Calculated properties

[r2SCAN] BaFe2O4 (Cmc21, no. 36): shear modulus = 32 GPa, Young's modulus of elasticity = 84 GPa
[r2SCAN+D4] trigonal Ge2Sb2Te5: shear modulus = 24 GPa, Young's modulus of elasticity = 59 GPa
[r2SCAN] Mn3FeIr2 (Amm2, no. 38): shear modulus = 100 GPa, Young's modulus of elasticity = 249 GPa
[r2SCAN] SrTiF6 (R-3m): shear modulus = 24 GPa, Young's modulus of elasticity = 64 GPa
[r2SCAN] LaFe2GeC (Cmcm, no. 63): shear modulus = 64 GPa, Young's modulus of elasticity = 160 GPa
[r2SCAN] BiMoO4 (C2/c, no. 15): shear modulus = 66 GPa, Young's modulus of elasticity = 162 GPa
[r2SCAN] FePdGa3 (P3m1, no. 156): shear modulus = 45 GPa, Young's modulus of elasticity = 120 GPa
[r2SCAN] PaHfW (P3m1): shear modulus = 51.5 GPa, Young's modulus of elasticity = 138 GPa
[r2SCAN+U] CaTi2O4 (Pnma, no. 62): shear modulus = 93 GPa, Young's modulus of elasticity = 237 GPa
[r2SCAN] Zn3MoO6 (R3, no. 146): shear modulus = 34 GPa, Young's modulus of elasticity = 91 GPa
[r2SCAN+rVV10] SrAlSi5O2N7 (P1, no. 1): shear modulus = 74 GPa, Young's modulus of elasticity = 191 GPa
[r2SCAN+rVV10] Sb4Te2S (R-3m): shear modulus = 20 GPa, Young's modulus of elasticity = 49 GPa